First-principles data

With r²SCAN, we obtain for the neutral point defect Ca_Zr in intermetallic CaZrIr₂ in P4/mmm, #123 (32 atoms/cell) an electronic density of states near the Fermi level (within about 0.4 eV) of 0.349 states/eV per atom.